Computed values

- bare NiSi (010) substrate (Pnma axes, b < a, c), surface Si atom (bonded to 4 Ni and Si, and to Ga of the adsorbate; 0.2 Å above the adsorbate-free surface's top heavy atom) beside intact adsorbed GaCl3, coverage = 0.89/nm2: r2SCAN ΔSCF on r2SCAN+rVV10 geometries (remark: its lab check passed, but had no case like this; the thin slab distorts; the surface is metastable, as it has a lower form; partly dissociated, with a bond stretched by over 18%; at best metastable, as a reacted form is lower) core-level Si 2p3/2 binding energy (from the Fermi level, calibrated to one measured line) 99.16 eV, core-level Si 2p3/2 binding-energy shift (relative to the substrate's own line) -0.40 eV, initial-state part of the Si 2p3/2 shift (relative to the substrate's own line) -0.40 eV, final-state (screening) part of the Si 2p3/2 shift (relative to the substrate's own line) 0.00 eV
- pristine p(2×2)-reconstructed Si(100) with buckled dimers, surface Si atom (bonded to 3 Si, and to Ti of the adsorbate; 0.4 Å below the adsorbate-free surface's top heavy atom) beside intact adsorbed TiI4, coverage = 0.85/nm2: PBEsol ΔSCF on r2SCAN+rVV10 geometries (remark: its lab check passed, but had no case like this; at best metastable, as a reacted form is lower; less sure, as electrons probably drifted into a level that the hole pulls down) core-level Si 2p3/2 binding energy (from the vacuum level of the adsorbate-free surface, calibrated to one measured line) 104.07 eV, core-level Si 2p3/2 binding-energy shift (relative to the substrate's own line) -0.27 eV
- bare (0001)-oriented β-Si3N4 surface, surface Si atom (bonded to 3 N, and to N of the adsorbate; 0.2 Å below the adsorbate-free surface's top heavy atom; Si-N 1.72 to 1.77 Å, Si-adsorbate N 1.84 Å) beside intact adsorbed Sn(NMe2)4, coverage = 0.67/nm2: r2SCAN ΔSCF on r2SCAN+rVV10 geometries (remark: its lab check passed, but had no case like this; the surface is metastable, as it has a lower form) core-level Si 2p3/2 binding energy (from the vacuum level of the adsorbate-free surface, calibrated to one measured line) 107.54 eV, core-level Si 2p3/2 binding-energy shift (relative to the substrate's own line) 0.74 eV, initial-state part of the Si 2p3/2 shift (relative to the substrate's own line) 0.82 eV, final-state (screening) part of the Si 2p3/2 shift (relative to the substrate's own line) -0.08 eV